Al(C2H5)3* on F-precovered Al-terminated γ-TiAl(110) (17.5 F per nm²) (lateral cell area: 1.37 nm²) was studied in rev-vdW-DF2 (remark: the surface itself rearranges; the layer has a lower arrangement that the search missed; the search may have missed a lower arrangement of the layer; may include a further rebuilding of the surface), where its longest Al-C bond length in the adsorbate equals 2.01 angstrom and its maximum C–C bond distance in the adsorbate equals 1.54 angstrom.